Simulation summary

crystal; case; theory; remark; result
adsorbate-free Ru (0001) facet; "surface Ru atom (bonded to H and 9 Ru, and to N of the adsorbate; 0.1 Å above the adsorbate-free surface's top heavy atom) beside the adsorbed product of the step NH3 → NH2* + H* (NH3 dissociates at a bond to H), adsorption density 0.99 nm⁻²"; PBEsol ΔSCF on r2SCAN+rVV10 geometries; the product may have lower forms; "Ru 3d5/2 binding energy (referenced to the Fermi level, calibrated to one measured line) 279.89 eV; Ru 3d5/2 core-level shift with respect to the substrate line -0.10 eV"
bare RuAl(110); "surface Ru atom (bonded to 6 Al and 4 Ru, and to O and C of the adsorbate; 0.1 Å above the adsorbate-free surface's top heavy atom; one of 2 alike) beside intact adsorbed CoCp(CO)2, coverage 1.00 per nm²"; RPBE ΔSCF on r2SCAN+rVV10 geometries; "its lab check passed, but had no case like this; its calibration, in a metal, may not carry over"; Ru 3d5/2 binding energy (referenced to the Fermi level, calibrated to one measured line) 278.90 eV